{"compound": "rhombohedral Ag₄AsS₈Y₃", "space_group": "R3̄m", "method": "r²SCAN", "mean Bader charge on silver atoms [e]": 0.50, "mean Bader charge on yttrium atoms [e]": 2.02, "mean Bader charge on arsenic atoms [e]": 0.91, "mean Bader charge on sulfur atoms [e]": -1.12}
{"compound": "orthorhombic La₂O₇SbSc", "space_group": "Imma", "method": "r²SCAN", "mean Bader charge on lanthanum atoms [e]": 2.16, "mean Bader charge on scandium atoms [e]": 2.14, "mean Bader charge on antimony atoms [e]": 3.06, "mean Bader charge on oxygen atoms [e]": -1.36}
{"compound": "orthorhombic AlCaPd", "space_group": "Imma", "method": "r²SCAN", "mean Bader charge on calcium atoms [e]": 1.32, "mean Bader charge on palladium atoms [e]": -1.63, "mean Bader charge on aluminum atoms [e]": 0.31}
{"compound": "hexagonal AmO₉Si₃Ti", "space_group": "P6̄c2", "method": "r²SCAN+U", "mean Bader charge on americium atoms [e]": 1.84, "mean Bader charge on titanium atoms [e]": 2.42, "mean Bader charge on silicon atoms [e]": 3.33, "mean Bader charge on oxygen atoms [e]": -1.58}
{"compound": "NaFeF4", "space_group": "P21/c", "method": "r²SCAN+U", "mean Bader charge on sodium atoms [e]": 0.92, "mean Bader charge on iron atoms [e]": 2.15, "mean Bader charge on fluorine atoms [e]": -0.77}
{"compound": "hexagonal BFe₄La", "space_group": "P6/mmm", "method": "r²SCAN", "mean Bader charge on lanthanum atoms [e]": 1.32, "mean Bader charge on iron atoms [e]": -0.10, "mean Bader charge on boron atoms [e]": -0.90}
{"compound": "C16H12O2S", "space_group": "P-1", "method": "r²SCAN+rVV10", "mean Bader charge on carbon atoms [e]": -0.05, "mean Bader charge on hydrogen atoms [e]": 0.07, "mean Bader charge on oxygen atoms [e]": -1.38, "mean Bader charge on sulfur atoms [e]": 2.63}
{"compound": "monoclinic CoIn₂NpO₈", "space_group": "C2/m", "method": "r²SCAN+U", "mean Bader charge on cobalt atoms [e]": 1.59, "mean Bader charge on indium atoms [e]": 2.02, "mean Bader charge on neptunium atoms [e]": 2.99, "mean Bader charge on oxygen atoms [e]": -1.08}